Simulation summary

When La2SrSnO6 [#148] is calculated with r2SCAN, the electron band mass is 0.52 mₑ.

When TaRu3Ga2 [#123] is calculated with PET-MAD-S 1.6 (machine-learned potential), the bulk modulus K is 192 GPa.

We ran HSE06 on ScSb2S4Br [#12] and found that its theoretical minimum direct band gap is 2.065 eV.

We ran HSE06 on Cd2Be4S3Se3 [#156] and found that its minimum optical phonon frequency ω_min at the Γ point (imaginary modes negative) is 35.48 cm⁻¹.